We ran rev-vdW-DF2 on the band of the O-H stretch of OH bonded to Si (one mode per cell) at the reacting site before the step O-SiH3* + H2O → O-SiH2(OH)* + H2 (earlier: SiH3(NiPr2) binds at O-H and loses NiPr2 as HNiPr2) on OH-terminated α-cristobalite SiO2(101) with 4.9 single Si-OH groups per nm² (1.6 nm² cell) (remark: not checked against measurements) and found that its surface-normal component of the infrared intensity per cell is 44 km/mol.
When the band of the Si-N stretch of NH2 bonded to Si (mixed with the motion of the slab's own bonds; one mode per cell) at the reacting site before the step N-H* + SiMe3(NMe2) → N-SiMe3* + HNMe2 on NH2/H-terminated Si(100)-(2×1) (one of each per dimer, all NH2 on the same side of the dimer row) (1.2 nm² cell) is calculated with GGA-PBEsol (remark: not checked against measurements; rough, from few k-points), the absolute IR intensity A per cell (E ∥ surface, both directions summed) is 38 km/mol.